DFT results

Formula; Symmetry; System; Functional; Remark; Result
In7N2P5; I-4m2, #119; -; DFT-r2SCAN; doubtful; extinction coefficient at 589 nm 0.665
Tl4CdHgSi2Te8; P-42m, #111; -; SCAN; doubtful; extinction coefficient at 589 nm 0.904
TiCoGe; P-62m; at 10 GPa; DFT-r2SCAN; doubtful: two programs disagree under PBEsol; extinction coefficient at 589 nm 3.517
Tl2GeClBr3; Immm, #71; -; DFT-HSE06; doubtful; "extinction coefficient at 589 nm 0.325; refractive index n (λ = 193 nm) 1.522"
Sc3SbSe2Te4; Pm, #6; -; BEEF-vdW; doubtful; extinction coefficient at 589 nm 1.995
TaNiGe; P-62m, #189; -; DFT-r2SCAN; doubtful: two programs disagree under PBEsol; extinction coefficient at 589 nm 2.564
In3PAsSb; Pm; -; SOGGA; doubtful; extinction coefficient at 589 nm 1.552
W3MoO12; I4mm, #107; -2.4% [100] uniaxial strain; evGW0@r2SCAN; doubtful; extinction coefficient at 589 nm 0.033
Hf3NbC2Si2; P3m1; -; DFT-PBEsol; doubtful: two programs disagree under PBEsol; extinction coefficient at 589 nm 2.470
CrMo3C2N2; P-6m2, #187; -; DFT-r2SCAN; doubtful: two programs disagree under PBEsol; "extinction coefficient at 589 nm 3.699; extinction coefficient at 193 nm 2.315"
Ag2Bi2ZrO4Se2; I4/mmm, #139; biaxially strained by -0.75% in the (001) plane; DFT-PBEsol; doubtful; extinction coefficient at 589 nm 0.707
Ru2PO5; I41/amd; -; DFT-r2SCAN; -; "extinction coefficient at 589 nm 0.674; refractive index n (λ = 193 nm) 2.395; extinction coefficient at 193 nm 0.796"
Ag3CuS2; I4_1/a, #88; biaxially strained by +0.8% in the (001) plane; DD-r2SCANH; doubtful; extinction coefficient at 589 nm 0.137
BeHg2Te3; Cmc2_1, #36; -; DFT-r2SCAN; doubtful: two programs disagree under PBEsol; extinction coefficient at 589 nm 0.684
Hf6AlGa; P-6m2, #187; -; DFT-r2SCAN; doubtful: two programs disagree under PBEsol; extinction coefficient at 589 nm 2.861
Ag4C4N4Te3S; Pm; +4.5% biaxial strain in the (001) plane, other dimensions held; Hartree-Fock; doubtful; extinction coefficient at 589 nm 0.000